DFT results

- Al2SiS (I-42d, no. 122), selenium atom occupying a sulfur lattice site, 25% Se: DFT-HSE06 calculated largest gap near EF 1.700 eV, calculated occupied-unoccupied gap 1.700 eV